DFT results

PET-MAD-S 1.6 (machine-learned potential) run on Lu4Rh7Ge6 in Im-3m, neutral Rh self-interstitial (Rh_i), vs. pure elements, 34 atoms/cell finished: E_f = 2.1 eV
GGA-PBEsol run on Pd2Ag5 in C2/m, neutral Pd vacancy (V_Pd), silver-rich, 28 atoms/cell finished: E_f = 0.9 eV
GGA-PBEsol run on InAlN2 in P3m1, neutral N vacancy (next to 3 Al and 1 In), 36-atom cell, from the pure elements finished: E_f = 3.9 eV
LDA run on WMoS2Te2 in Pm, neutral W-on-Mo antisite (W_Mo) (site 1 of 2), vs. pure elements, 24 atoms/cell (remark: doubtful: it includes the strain energy of another functional's geometry) finished: E_f = 0.5 eV
GGA-PBEsol run on Pd7AlGe2 in I4/mmm, neutral Al-on-Ge antisite (Al_Ge), vs. pure elements, 30 atoms/cell finished: E_f = -0.4 eV
GGA-PBEsol run on Ge7Si5 in Pm, neutral Si-on-Ge antisite (Si_Ge) (site 7 of 7), silicon-rich, 24 atoms/cell finished: E_f = 0.0 eV
optPBE-vdW run on SrIr2In2 in P4/nmm, neutral In-on-Ir antisite (In_Ir) (4-fold site), vs. pure elements, 30 atoms/cell (remark: doubtful: it includes the strain energy of another functional's geometry) finished: E_f = 0.5 eV
HSE06 run on Na3PoF in Pm-3m, neutral F vacancy (V_F), vs. pure elements, 40 atoms/cell (remark: doubtful: it includes the strain energy of another functional's geometry) finished: E_f = 6.1 eV